According to r²SCAN, Mg₅InSn₂ (Immm) has an absorption cross section per particle volume (C_abs/V) for a small sphere immersed in water, 400 to 700 nm of 8.8 μm²/μm³ and an absorption cross section per particle volume (C_abs/V) for a small sphere immersed in water, 700 to 1350 nm of 3.1 μm²/μm³. According to r2SCAN+U, AcMn2O6 (P-31m) has a magnitude of the Mn spin magnetic moment with spin-orbit coupling of 2.47 Bohr magnetons and a total spin moment (SOC included) of 5.02 μB per formula unit.